Computed values

3C-SiC (F-43m), Ag on Si's site, 3C polytype, charge +1, spin 1, about C3v symmetry, nucleus: Si with 4 C at 1.88 to 1.89 Å, 1.88 Å from the atom with the most spin, mean of 3 alike; r2SCAN on HSE06 geometries; Voronoi atomic spin population ρ: 0.001 electrons
diamond cubic Si (Fd-3m), Ge on Si's site next to Se on Si's site, charge +1, spin 1/2, about C3v symmetry, nucleus: Si with 4 Si at 2.35 to 2.36 Å, 9.96 Å from the atom with the most spin, mean of 3 alike; DD-PBE0 on HSE06 geometries (remark: probably depends on the cell's size); Voronoi atomic spin population ρ: 0.005 electrons
alpha-Al2O3 (R-3c, no. 167), point defect Mo(i), charge +1, spin 1/2, about Ci symmetry, nucleus: O with 4 Al at 1.87 to 2.17 Å and 1 Mo at 2.12 Å, 2.12 Å from the atom with the most spin, mean of 2 alike; PBEsol on HSE06 geometries; ¹⁷O hyperfine coupling (A_xx + A_yy + A_zz)/3: -0.29 MHz; electron–nuclear dipolar coupling constant T for ¹⁷O (A∥ = A_iso + 2T): -5.88 MHz; eQV_zz/h at the ¹⁷O nucleus: -1.22 MHz; Voronoi atomic spin population ρ: 0.048 electrons
In-Ga-Zn oxide (amorphous, 1:3:2 metal atomic ratio), O atom (neighbours Ga at 1.82 Å (which has 4 O), Ga at 1.89 Å (5 O), Zn at 1.97 Å (5 O)), defect-free quenched configuration #6; HSE06 ΔSCF on r2SCAN geometries (remark: not checked against measurements; a learned potential made the glass); XPS chemical shift ΔE_b of the O 1s level relative to its mean in the defect-free film: -0.01 eV
amorphous Ga-Zn oxide (Ga:Zn = 2:1), Ga atom (bonded to 4 O; 2.71 Å from the defect) at interstitial H (charge -1; as a hydroxyl; nearest metals Ga at 2.4 Å, Zn at 2.7 Å, Ga at 2.7 Å, Ga at 3.0 Å and Zn at 3.1 Å); DFT-r2SCAN (remark: not checked against measurements; a learned potential made the glass; metals trap two of the electrons; without the cell's charged background, about 0.2 eV higher per unit of positive charge; with the core hole its sign may differ); Ga 1s binding energy shift without final-state effects, relative to the Ga average in the defect-free film: 0.27 eV; Ga 1s binding energy shift without final-state effects, relative to the same atom in the absence of the defect: 0.20 eV
pristine Cu2O(111) after adsorption of 9.7 HBr/nm², A = 1.24 nm² per surface cell; r2SCAN+rVV10 (remark: a rebuilt layer, which a real surface needn't reach); number of cleaved back bonds in the supercell: 33
clean m-HfO2(-111), surface Hf atom (bonded to 6 O, and to C of the adsorbate; 1.1 Å below the adsorbate-free surface's top heavy atom) beside intact adsorbed CO, areal coverage of 0.76 per square nanometer; r2SCAN ΔSCF on r2SCAN+rVV10 geometries (remark: its lab check passed, but had no case like this; its calibration, in a metal, may not carry over; less sure for a transition metal in a compound); E_B(Hf 4f7/2) (adsorbate-free surface E_vac = 0, calibrated to one experimental line): 21.83 eV
Pt-on-Pt(111) thermal ALD, CpPtMe3 pulse then HCOOH pulse, doses: 10 Pa for 2 s then 100 Pa for 10 s, with 5 s purges; a mean-field microkinetic model on rev-vdW-DF2 (worse than guessing on published processes) (remark: this model missed its lab check; the precursor already loosens a ligand as it lands; the model has no sink for the precursor's carbon, so any that stays limits growth; no growth of Pt, with solid C favoured; that may be false, as this functional puts deposition too far uphill); net number of Pt atoms deposited per unit area per cycle at 100 °C: 0.0086 atoms/nm²; net number of Pt atoms deposited per unit area per cycle at 200 °C: 0.00 atoms/nm²; net number of Pt atoms deposited per unit area per cycle at 300 °C: 0.00 atoms/nm²; net number of Pt atoms deposited per unit area per cycle at 400 °C: 0.00 atoms/nm²
amorphous GeSe, reaction Ge-Se + H2 → Ge-H + H-Se of one molecule with one Ge-Se bond, at one 2.52 Å bond picked as typical, with the attacked Ge bonded to 3 Se, and the leaving Se to 2 Ge at an angle of 109° to the bond, with the molecule beside it, before it reacts; r2SCAN+rVV10 (remark: a learned potential made the glass); distance between the attacked Ge and the leaving Se: 2.52 Å; distance of the molecule's attacking hydrogen atom from the attacked germanium atom: 2.95 Å; attacking hydrogen–transferred hydrogen separation: 0.75 Å; distance between the leaving Se and the transferred H: 2.64 Å
amorphous Ga-Zn oxide (Ga:Zn = 1:5), Zn atom (bonded to 4 O; 3.91 Å from the defect) at an O vacancy holding one H (charge +1; as H on metal; the missing O was bonded to 4 Zn; nearest metals Zn at 1.8 Å, Zn at 1.9 Å, Zn at 2.6 Å, Zn at 2.7 Å and Zn at 3.1 Å); HSE06 on r2SCAN geometries (remark: such values missed their lab check; a learned potential made the glass); ⁶⁷Zn NMR quadrupolar coupling parameter C_Q: -49.0 MHz
clean Cu(111), reaction Pt(MeCp)Me3 → Pt(MeCp)Me2* + Me* (dissociative adsorption), lateral cell area of 0.88 nm²; transition-state theory on rev-vdW-DF2//r2SCAN+rVV10 (remark: r2SCAN+rVV10 missed its lab check on barriers; a higher saddle may lie on the way; crowded by its periodic images); common logarithm of the rate constant in s⁻¹ for the adsorbed reactant to cross the barrier at 100 °C: 11.6; common logarithm of the rate constant in s⁻¹ for the adsorbed reactant to cross the barrier at 200 °C: 11.9; common logarithm of the rate constant in s⁻¹ for the adsorbed reactant to cross the barrier at 300 °C: 12.1
3R-MoS2 (R3m, no. 160), point defect Sc(Mo), under the most favourable growth conditions for the dopant, Δμ_Sc = -5.54 eV and Δμ_Mo = -2.97 eV relative to the elemental phases; r2SCAN+rVV10 with HSE06 band edges (remark: not checked against measurements); E_f(q = -1, E_F = E_VBM): 2.94 eV; E_f(q = -2, E_F = E_VBM): 3.83 eV; ΔH_f (E_F = E_VBM + E_g/2): 2.23 eV
gas-phase silyl-transfer TS leading from the reactants SiF4 and SiHCl3 to the products SiCl3SiF3 and HF, on the singlet potential energy surface; ωB97X-D3(BJ); r_H–F (forming bond): 1.15 Å; Mayer bond index for the forming H-F bond: 0.43
the reaction Ir(C2H4)2(acac)* → Ir(C2H4)2* + acac* on Ir(111) precovered with 6.2 CH3 per nm², 1.61 nm² cell, acac: acetylacetonate; rev-vdW-DF2; transition-state Ir–O bond length for the bond being broken: 2.90 Å; absolute value of the transition-state imaginary frequency, frozen slab: 36 cm^-1; net charge on the adsorbate at the saddle point (Bader partitioning): -0.28 e; ZPE correction to the forward barrier: -0.05 eV
Σ7 (321)[-111] symmetric tilt boundary in fcc Au doped substitutionally with Pb, coverage of 1 Pb per 0.32 nm² of grain boundary, strained in tension perpendicular to the boundary at 0 K without Poisson contraction, 44-site bicrystal supercell with a smallest lateral dimension of 5.1 Å and boundaries separated by 12 Å; DFT-r2SCAN (remark: not checked against measurements; a rearranged structure's, as its atoms slid first; usually a few % past an instability); theoretical tensile strength from the maximum of the normal stress–strain curve: 7.0 GPa
amorphous In2O3, In atom (bonded to 6 O; 2.68 Å from the defect) at interstitial H (charge -1; as a hydroxyl; nearest metals In at 2.6 Å, In at 2.7 Å, In at 2.7 Å, In at 2.9 Å and In at 3.5 Å); HSE06 on r2SCAN geometries (remark: such values missed their lab check, which had only other elements; a learned potential made the glass; it may ionize in a larger cell; metals trap two of the electrons, and in HSE06 such forms are almost never as stable as charge +1; includes a lasting rearrangement of the glass); ¹¹⁵In C_Q: 253 MHz